Computed values

Mg7Ga3 (P6_3mc, #186) by r²SCAN → volume 21 Å³/atom
Si3As4O12 (C2) by r²SCAN+rVV10 → calculated band gap 4.0 eV
GaSbO4 (I4_1md, #109), temperature: 300 by HSE → lattice thermal conductivity in its best direction at 300 K by the Boltzmann equation in HSE06 28.37 W/(m K), mean lattice thermal conductivity with one isotope of each element at 300 K by the Boltzmann equation in HSE06 25.43 W/(m K), share of the heat-carrying phonons' scattering that is by four-phonon collisions at 300 K by the Boltzmann equation in HSE06 3.0 %, free path beyond which half of the heat is carried at 300 K by the Boltzmann equation in HSE06 66.7 nm, lattice thermal conductivity along a at 300 K by the Boltzmann equation in HSE06 23.58 W/(m K), lattice thermal conductivity along b at 300 K by the Boltzmann equation in HSE06 23.58 W/(m K)
La6YCd (Fm-3m, #225) by GGA-PBEsol → density 6.78 g/cm³, energy above competing phases 29 meV/atom, states at Fermi level 1.16 per eV per atom
ordered InTe0.5S2.5 (Pnma, #62) by HSE → calculated least direct gap 1.21 eV
K2CdSnTeSeS2 (Cm, #8) by HSE → net moment 0.0 μB/atom
YAg3Se3 (R-3), carriers: electrons by a thermal average over PBEsol's bands (fitted to HSE06's) → electrons' conductivity mass on HSE06's bands 0.184 mₑ
K3Zn7TlSn6Sb10 (R3c, #161), (10-10) face by r²SCAN (remark: may be polar) → surface energy 0.4 J/m2